DFT results

Task: estimate the r²SCAN+rVV10 result for the reaction H* + H* → H2(g) (recombinative desorption) at two bonded surface atoms (Ga-H and N-H) on otherwise clean GaN(10-10), with one In atom in the nearest like top site that isn't bonded to the site (cell cross-section 1.32 nm² parallel to the surface) (remark: not checked against measurements).
Answer: reaction energy to the separated products 1.93 eV, ΔE(ads. products), pre-desorption reaction energy 1.77 eV and desorption energy of the gaseous product 0.16 eV

Task: estimate the rev-vdW-DF2 result for the bond scission of adsorbed CH2C(C)CH2 that gives CH2C(C)CH* and H* on molybdenum (111) (remark: not checked against measurements).
Answer: ΔrE for separately adsorbed species -0.40 eV

Q: What does rev-vdW-DF2 give for NiCl2* + H* -> NiCl* + HCl* on Al/Ni-terminated NiAl (110) (remark: this method puts whole depositions too far uphill)?
A: The ΔrE for separately adsorbed species is 1.26 eV.

Q: What does RPBE//rev-vdW-DF2 give for the bond scission of adsorbed CHCHCHCHCCHC that gives CHCCHCHCCHC* and H* on ruthenium (10-11) (remark: not checked against measurements)?
A: The ΔrE for separately adsorbed species is -0.37 eV.

Q: What does RPBE//rev-vdW-DF2 give for adsorbed TaBr5 + adsorbed H → adsorbed TaBr4 + adsorbed HBr on Al-terminated Al3Ta(110) (remark: this method puts whole depositions too far uphill)?
A: The ΔrE for separately adsorbed species is 0.09 eV.

Task: estimate the r²SCAN+rVV10 result for the reaction O-H* + SiMe3(NMe2) → O-SiMe3* + HNMe2 (SiMe3(NMe2) = (dimethylamino)trimethylsilane) on 4H-SiC(0001) slab with every top-layer silicon atom terminated by one OH group (cell footprint 0.98 nm²) (remark: not checked against measurements; on the hexagonally stacked one of this polytype's two terraces).
Answer: E(adsorbed products) − E(separated reactants) -0.80 eV, ΔE_rxn (separated reactants → separated products) -0.40 eV and desorption energy of the gaseous by-product 0.39 eV

Q: What does rev-vdW-DF2 give for CH3CH2CHC* → CH3CHCHC* + H* on the Si-terminated C54-TiSi2(111) surface (remark: not checked against measurements)?
A: The ΔrE for separately adsorbed species is 0.27 eV.

Task: estimate the optB88-vdW//rev-vdW-DF2 result for the reaction SiH* → H* + Si* on Si-terminated TiSi(210) (axes b < c < a) (remark: not checked against measurements).
Answer: ΔrE for separately adsorbed species -0.01 eV

Q: What does optB88-vdW//rev-vdW-DF2 give for the decomposition N(CH3)2* → CH3NCH2* + H* over Si-terminated PtSi(011), indexed with b < a < c (remark: not checked against measurements)?
A: The ΔrE for separately adsorbed species is 0.04 eV.

Task: estimate the optB88-vdW//r²SCAN+rVV10 result for the reaction MoO2Cl2 → MoO2Cl* + Cl* at a full inhibitor layer of butanal (bound by butanal → C4H7O* + ½ H2; 4.0 per nm²), less one molecule per cell, on pristine W(110) (cell footprint 1.48 nm²) (remark: not checked against measurements).
Answer: E(adsorbed products) − E(separated reactants) -3.64 eV

Q: What does optB88-vdW//r²SCAN+rVV10 give for the reaction NH2* + EtSH → SEt* + NH3 (EtSH = ethanethiol) on amorphous Si3N4, surface groups: 4.3 NH2/nm² + 4.3 NH/nm² (cell footprint 1.16 nm²) (remark: not checked against measurements; its edge-sharing tetrahedra may be unusually reactive; one patch of a glass that a learned potential made; the slab has a lower form)?
A: The E(adsorbed products) − E(separated reactants) is -0.78 eV, the ΔE_rxn (separated reactants → separated products) is -0.24 eV and the desorption energy of the gaseous by-product is 0.54 eV.

Q: What does rev-vdW-DF2//r²SCAN+rVV10 give for the reaction SiMe3(NHSiMe3) → hmds* + H* (by N-H scission, with the H going to the surface's N; SiMe3(NHSiMe3) = hexamethyldisilazane) on TiN (100), bare (cell footprint 1.16 nm²) (remark: not checked against measurements)?
A: The E(adsorbed products) − E(separated reactants) is -0.08 eV.

Task: estimate the rev-vdW-DF2 result for ligand loss from Al(N(CH3)2)2F* to give Al(N(CH3)2)F* and N(CH3)2* on aluminum/cobalt-terminated CoAl(110) (remark: this method puts whole depositions too far uphill).
Answer: ΔrE for separately adsorbed species 0.10 eV

Q: What does optB88-vdW//rev-vdW-DF2 give for SiH3F(ads) → SiH2F(ads) + H(ads) on Si-terminated tetragonal WSi2(112) (remark: not checked against measurements)?
A: The ΔrE for separately adsorbed species is -1.10 eV.

Q: What does optB88-vdW//r²SCAN+rVV10 give for the reaction PH2(tBu) → PH2* + tBu* (opening one of the surface's Si-Si bonds; PH2(tBu) = (tert-butyl)phosphine) on H-terminated Si(100)-(2×1), one H per surface dimer atom (cell footprint 1.18 nm²) (remark: not checked against measurements)?
A: The ΔE, separated reactants → adsorbed products, annealed surface is -0.33 eV.

Task: estimate the RPBE//rev-vdW-DF2 result for RuH(PF3)* → Ru(PF3)* + H* on the Al-terminated RuAl(100) surface (remark: this method puts whole depositions too far uphill).
Answer: ΔrE for separately adsorbed species 0.33 eV

Task: estimate the HSE06-D3(BJ)//r²SCAN+rVV10 result for the reaction O-H* + Ru(EtCp)2 → O-Ru(EtCp)* + EtCpH (Ru(EtCp)2 = bis(ethylcyclopentadienyl)ruthenium) at a full inhibitor layer of methanesulfonic acid (bound by MeSO3H + OH* → CH3SO3* + H2O; 3.4 per nm²) on non-crystalline SiO2 with 4.1 surface OH groups per square nanometer (cell footprint 1.45 nm²) (remark: not checked against measurements; one patch of a glass that a learned potential made; the slab has a lower form).
Answer: ΔE_rxn (separated reactants → separated products) 1.81 eV

Task: estimate the r²SCAN+rVV10//rev-vdW-DF2 result for adsorbed AlH(CH3)2Cl + adsorbed Cu → adsorbed AlH(CH3)Cl + adsorbed Cu(CH3) on Al-terminated θ-CuAl2(001) (remark: this method puts whole depositions too far uphill; an adsorbate has partly split; the surface itself rearranges).
Answer: ΔrE for separately adsorbed species 0.07 eV

Task: estimate the r²SCAN+rVV10 result for the reaction Si-O + H2O → Si-OH + H-O of one molecule with one Si-O bond in organosilicate glass (SiCOH) with CH3/Si = 2/3 (Si27C18O45H54 model) (for a single site chosen for its low-energy product, bond length 1.64 Å, the Si under attack bound to 3 O and 1 C and the departing O to 2 Si at 140° to that bond) (remark: this method missed its lab check on reaction energies; the glass is a bond-switching model).
Answer: overall reaction energy from the free gas molecule and guest-free glass to the product (negative if downhill) -0.49 eV

Q: What does RPBE//r²SCAN+rVV10 give for the reaction Si2H6(g) → Si2H5* + H* (dissociative adsorption) at the two atoms of one dimer (bare Si and bare Si) on clean Si(001)-2×1, with one Sb atom just under the site (2.36 nm² cell) (remark: not checked against measurements)?
A: The reaction energy ΔE, separated reactants → product is -1.44 eV and the energy change from the separated reactants to the product, at the best site located is -1.64 eV.

Q: What does r²SCAN+rVV10//rev-vdW-DF2 give for the reaction Hf(N(CH3)2)(NH)* + H* → Hf(NH)* + HN(CH3)2* on Hf/N-terminated HfN(100) (remark: this method puts whole depositions too far uphill; the program warned about an electronic state)?
A: The ΔrE for separately adsorbed species is 1.89 eV.

Task: estimate the rev-vdW-DF2 on r²SCAN+rVV10 geometries result for the reaction Si-H + HF → Si-F + H2 of one molecule with one Si-H bond in a-SiC:H with 42 at.% H (modeled as Si40C44H60) (one representative 1.48 Å bond, attacked Si coordinated by 1 H and 3 C, leaving H by 1 Si) (remark: the same calculation in r2SCAN+rVV10 missed its lab check on reaction energies; the glass is a bond-switching model).
Answer: reaction energy E_rxn (w.r.t. the isolated molecule and bare glass, by-product outgassed, negative if downhill) -1.17 eV

Q: What does rev-vdW-DF2 give for CHNH2* → CNH2* + H* on the Al-terminated Al3Ti(110) surface (remark: not checked against measurements)?
A: The ΔrE for separately adsorbed species is 0.11 eV.

Q: What does r²SCAN+rVV10//rev-vdW-DF2 give for the elementary step IrH(PF3)* → IrH* + PF3* on IrAl(110) with mixed Al/Ir termination (remark: this method puts whole depositions too far uphill)?
A: The ΔrE for separately adsorbed species is 0.31 eV.